DFT results

Calculations on potassium metal (K) (#229) with AM05 yield an isotropic shear modulus of 1.28 GPa, a polycrystalline elastic modulus E of 3.41 GPa, an effective isotropic Poisson ratio of 0.335, a second-order elastic constant C11 of 3.9 GPa, a second-order elastic constant C12 of 3.2 GPa and a second-order elastic constant C13 of 3.2 GPa. When it is measured, the shear modulus is 1.27 GPa (bcc, 90 K), the Young's modulus is 3.52 GPa, the Poisson's ratio is 0.352, the C11 is 3.71 GPa (bcc, single crystal, 295 K) and the C12 is 3.1 GPa (cubic, single crystal, 298 K, adiabatic).